Simulation summary

We ran scalar-relativistic Hartree-Fock on an isolated pair of neutral Kr and Hg atoms (lowest electronic state found, classical scattering by the repulsive part of the potential, by centre-of-mass energy) (remark: not checked against measurements) and found that its σ_m at 100 eV is 5.37 Å², its σ_m at 300 eV is 3.41 Å², its σ_m at 1000 eV is 1.95 Å² and its σ_m at 3000 eV is 1.06 Å².